Compound & Space group & Case & Method & Remark & Result \\
\hline
InAlP2 & P-4m2 & Sn on P's site, with the pure elements as reservoirs & HSE06 & not checked against measurements & formation energy with the Fermi level at midgap 2.45 eV; lowest-formation-energy charge state at midgap -1 e; energy of formation for net charge +1 with the electron chemical potential at the VBM 2.20 eV; energy of formation for net charge 0 with the electron chemical potential at the VBM 2.68 eV; energy of formation for net charge -1 with the electron chemical potential at the VBM 3.58 eV \\
orthorhombic diantimony triselenide & - & point defect Na_i, chemical potentials referenced to the elemental phases & r2SCAN+rVV10 with HSE06 band edges & a lower state may be missing; not checked against measurements & formation energy with the Fermi level at midgap -1.29 eV; lowest-formation-energy charge state at midgap 1 e \\
HfZrO4 & P-1 & K on Hf's site, an ordered alloy, with the pure elements as reservoirs & r2SCAN with HSE06 band edges & not checked against measurements & formation energy with the Fermi level at midgap 9.25 eV; lowest-formation-energy charge state at midgap -3 e \\
tausonite (strontium titanium trioxide) & - & point defect Ca_Sr, chemical potentials referenced to the elemental phases & r2SCAN with HSE06 band edges & not checked against measurements & formation energy with the Fermi level at midgap 0.26 eV; lowest-formation-energy charge state at midgap 0.00 e \\
wurtzite zinc monoxide & P63mc & point defect B_O, chemical potentials referenced to the elemental phases & rev-vdW-DF2 with HSE06 band edges & an unsure finite-size correction; not checked against measurements & formation energy with the Fermi level at midgap 2.42 eV; lowest-formation-energy charge state at midgap 3 e \\
ordered ZnSe0.25S0.75 & P-43m & point defect Bi_Zn, chemically ordered alloy, elemental reservoirs (Δμi = 0 for all species) & rev-vdW-DF2 with HSE06 band edges & not converged with the cell's size; not checked against measurements & formation energy with the Fermi level at midgap 2.43 eV; lowest-formation-energy charge state at midgap 1 e \\
silicon carbodiimide nitride (Si2CN4) & Aea2 & point defect K_Si, chemical potentials referenced to the elemental phases & HSE06 & not checked against measurements & formation energy with the Fermi level at midgap 6.53 eV; lowest-formation-energy charge state at midgap -3 e; energy of formation for net charge +3 with the electron chemical potential at the VBM 4.39 eV; energy of formation for net charge +1 with the electron chemical potential at the VBM 6.98 eV; energy of formation for net charge -1 with the electron chemical potential at the VBM 10.51 eV; energy of formation for net charge -2 with the electron chemical potential at the VBM 12.47 eV \\
lead zirconate titanate 50/50 (Pb2ZrTiO6) & R3m & point defect Pd_Zr, chemical potentials referenced to the elemental phases & rev-vdW-DF2 with HSE06 band edges & not checked against measurements & formation energy with the Fermi level at midgap 9.29 eV; lowest-formation-energy charge state at midgap -2 e \\
YAl3N4 & Cm & point defect Ce_Y, chemically ordered alloy, elemental reservoirs (Δμi = 0 for all species) & r2SCAN with HSE06 band edges & not checked against measurements & formation energy with the Fermi level at midgap 0.66 eV; lowest-formation-energy charge state at midgap 1 e \\
GaAl3P4 & P-43m & Na on Ga's site, an ordered alloy, with the pure elements as reservoirs & r2SCAN with HSE06 band edges & not checked against measurements & formation energy with the Fermi level at midgap 2.73 eV; lowest-formation-energy charge state at midgap -2 e \\
rhombohedral yttrium oxide fluoride & R-3m & point defect Cr_i, chemical potentials referenced to the elemental phases & r2SCAN with HSE06 band edges & a lower state may be missing; not checked against measurements & formation energy with the Fermi level at midgap 3.02 eV; lowest-formation-energy charge state at midgap 2 e \\
ordered Ga0.75Al0.25P & P-43m & point defect Re_Ga, chemically ordered alloy, elemental reservoirs (Δμi = 0 for all species) & rev-vdW-DF2 with HSE06 band edges & not checked against measurements & formation energy with the Fermi level at midgap 2.76 eV; lowest-formation-energy charge state at midgap 0.00 e \\
ζ-diniobium pentoxide & - & point defect Au_Nb, chemical potentials referenced to the elemental phases & HSE06 & a hybrid suits this metal reservoir poorly; not checked against measurements & formation energy with the Fermi level at midgap 12.12 eV; lowest-formation-energy charge state at midgap -2 e; energy of formation for net charge +4 with the electron chemical potential at the VBM 8.13 eV; energy of formation for net charge +3 with the electron chemical potential at the VBM 8.69 eV; energy of formation for net charge +2 with the electron chemical potential at the VBM 9.87 eV; energy of formation for net charge 0 with the electron chemical potential at the VBM 12.39 eV \\
ordered In0.25Al0.75P & P-43m & point defect Ag_i, chemically ordered alloy, elemental reservoirs (Δμi = 0 for all species) & r2SCAN with HSE06 band edges & a lower state may be missing; not checked against measurements & formation energy with the Fermi level at midgap 1.85 eV; lowest-formation-energy charge state at midgap 1 e \\
inverse spinel dizinc stannate & P4122 & point defect Zr_Zn, site 4a, first shell 6 × O at 2.13 Å on average, μi = μi(elemental) & rev-vdW-DF2 with HSE06 band edges & not checked against measurements & formation energy with the Fermi level at midgap -5.96 eV; lowest-formation-energy charge state at midgap 2 e \\
ordered Ga0.5Al0.5Sb & P-4m2 & vanadium at the aluminum position, chemically ordered alloy, elemental reservoirs (Δμi = 0 for all species) & rev-vdW-DF2 with HSE06 band edges & not checked against measurements & formation energy with the Fermi level at midgap 1.75 eV; lowest-formation-energy charge state at midgap 0.00 e \\
C-type scandium sesquioxide & - & point defect Pt_i, chemical potentials referenced to the elemental phases & rev-vdW-DF2 with HSE06 band edges & a lower state may be missing; not checked against measurements & formation energy with the Fermi level at midgap 5.24 eV; lowest-formation-energy charge state at midgap 0.00 e \\
aluminium antimonide (AlSb) & F-43m & point defect Nb_Al, chemical potentials referenced to the elemental phases & rev-vdW-DF2 with HSE06 band edges & not checked against measurements & formation energy with the Fermi level at midgap 2.65 eV; lowest-formation-energy charge state at midgap 0.00 e \\
rhombohedral barium metatitanate & - & point defect Ce_Ti, chemical potentials referenced to the elemental phases & r2SCAN with HSE06 band edges & not checked against measurements & formation energy with the Fermi level at midgap 0.51 eV; lowest-formation-energy charge state at midgap 0.00 e \\
cubic boron nitride & - & point defect Se_N, chemical potentials referenced to the elemental phases & rev-vdW-DF2 with HSE06 band edges & not converged with the cell's size; not checked against measurements & formation energy with the Fermi level at midgap 9.36 eV; lowest-formation-energy charge state at midgap 1 e \\
ceria (ceric oxide) & - & point defect Ar_i, chemical potentials referenced to the elemental phases & HSE06 & a lower state may be missing; not checked against measurements & formation energy with the Fermi level at midgap 5.47 eV; lowest-formation-energy charge state at midgap 0.00 e; energy of formation for net charge 0 with the electron chemical potential at the VBM 5.47 eV \\
HfSiO4 & I41/amd & interstitial Ni, with the pure elements as reservoirs & HSE06 & a lower state may be missing; a hybrid suits this metal reservoir poorly; not checked against measurements & formation energy with the Fermi level at midgap 2.82 eV; lowest-formation-energy charge state at midgap 1 e; energy of formation for net charge +3 with the electron chemical potential at the VBM -4.48 eV; energy of formation for net charge +2 with the electron chemical potential at the VBM -4.21 eV; energy of formation for net charge +1 with the electron chemical potential at the VBM -0.80 eV; energy of formation for net charge 0 with the electron chemical potential at the VBM 4.32 eV \\
tetragonal perovskite lead(II) titanate & - & point defect Au_i, chemical potentials referenced to the elemental phases & r2SCAN with HSE06 band edges & a lower state may be missing; not checked against measurements & formation energy with the Fermi level at midgap 4.46 eV; lowest-formation-energy charge state at midgap 1 e \\
rhombohedral dibismuth tritelluride & - & point defect Zn_Bi, chemical potentials referenced to the elemental phases & r2SCAN+rVV10 with HSE06 band edges & not checked against measurements & formation energy with the Fermi level at midgap 0.17 eV; lowest-formation-energy charge state at midgap -1 e \\